Simulation summary

At the DD-PBE0 on HSE06 geometries level, Sb on N's site in wurtzite AlN in P63mc (charge +3, spin 3/2, about C3v symmetry, nucleus: N with 4 Al at 1.83 to 1.92 Å, 3.17 Å from the atom with the most spin, mean of 6 alike) (remark: the ground state is unsure) shows a ¹⁴N isotropic hyperfine coupling constant of 3.34 MHz, a nitrogen-14 anisotropic hyperfine parameter (A∥ − a)/2 of 1.54 MHz and a spin density integrated over the atom's Voronoi cell of 0.084 electrons.